Simulation summary

formula; space group; case; theory; remark; result
C₂₀H₁₄N₂O₂; P1̄; -; r²SCAN+rVV10 with HSE06 band edges; -; p type limit above valence band 1.24 eV
β-Cu2P2O7; C2/m; (11-1) surface, ending in O over O, from the bulk band edges; DFT (r2SCAN); -; electron affinity 6.56 eV
CsPrS₂; R3̄m; chlorine dopant on a sulfur site, defect formation energy minimized over growth conditions; r²SCAN+rVV10 with HSE06 band edges; further charges may be stable; formation energy with Fermi level in mid gap -0.36 eV
Rb2In2(Te4O10)(TeO3)2; P-1; Ba on Rb's site; r²SCAN with HSE06 band edges; -; "unpaired electrons (charge +1) 0.00; unpaired electrons (charge 0) 1; unpaired electrons (charge -1) 0.00"
Ba₄InO; Cmcm; -; r²SCAN+rVV10; -; theoretical layer band gap 0.00 eV
CdSnAsP; R3m; (011̄2) surface plane, terminated by a half layer of Cd, with AsP beneath; r²SCAN+rVV10; -; work function 5.01 eV
Sr₂Sc₂(B₂O₅)(BO₃)₂; P1̄; oxygen self-interstitial; r²SCAN with HSE06 band edges; further charges may be stable; "transition level above valence band (0/-1) 2.17 eV; transition level below conduction band (0/-1) 4.29 eV; transition level above valence band (-1/-2) 2.32 eV; transition level below conduction band (-1/-2) 4.15 eV"
TmAcWO6; P312; Nb on W's site; r²SCAN with HSE06 band edges; 4f levels left out; "transition level above valence band (+1/0) 1.00 eV; transition level below conduction band (+1/0) 3.68 eV; transition level above valence band (0/-1) 1.08 eV; transition level below conduction band (0/-1) 3.60 eV"